According to DFT-PBEsol, Pb3Y [No. 221] has a shear modulus (VRH average) of 12.31 GPa, a Hill-averaged Young's modulus of 34.44 GPa, a c11 of 62.83 GPa, a c12 of 53.43 GPa, a c44 of 22.93 GPa and a polycrystalline Poisson's ratio ν (Hill average) of 0.399.